[HSE06] monoclinic ZrO₂, F–H defect pair (Fᵢ–Hᵢ), charge -1, spin 1/2, about C1 symmetry, nucleus: Zr with 7 O at 2.11 to 2.30 Å and 1 H at 2.43 Å, with the most spin (remark: hardly checked against measurements for such a metal; this charge is never the stable one; much of the isotropic part may be the PAW potential's error; the isotropic part is numerically unsure by about 3 MHz; the orbital term is left out, and may be large; the isotropic part lacks core polarization): smallest-magnitude principal value of the ⁹¹Zr hyperfine tensor = 43.2 MHz, A(⁹¹Zr) principal value (middle in magnitude) = 66.4 MHz, ⁹¹Zr principal hyperfine coupling constant of largest magnitude = 83.4 MHz
[HSE06] monoclinic ZrHfO₄ (space group Pc), La at the Hf position, polar orthorhombic phase, Hf and Zr in alternate (001) planes, charge 0, spin 1/2, about C1 symmetry, nucleus: Zr with 7 O at 2.05 to 2.23 Å, 3.18 Å from the atom with the most spin (remark: a lower, rearranged state exists; the defect's images may have set the spin's place; the isotropic part is numerically unsure by about 3 MHz; the isotropic part lacks core polarization): smallest-magnitude principal value of the ⁹¹Zr hyperfine tensor = 4.49 MHz, A(⁹¹Zr) principal value (middle in magnitude) = 5.19 MHz, ⁹¹Zr principal hyperfine coupling constant of largest magnitude = 5.78 MHz
[HSE06] quartz (SiO₂) (space group P3₂21), Zr–vacancy defect pair (Zr_Si–V_O), charge -1, spin 1/2, about C1 symmetry, nucleus: Zr with 3 O at 1.98 to 2.01 Å, part of the defect and with the most spin (remark: hardly checked against measurements for such a metal; much of the isotropic part may be the PAW potential's error; the isotropic part is numerically unsure by about 3 MHz; the orbital term is left out, and may be large; the isotropic part lacks core polarization): smallest-magnitude principal value of the ⁹¹Zr hyperfine tensor = -0.24 MHz, A(⁹¹Zr) principal value (middle in magnitude) = 28.0 MHz, ⁹¹Zr principal hyperfine coupling constant of largest magnitude = 79.7 MHz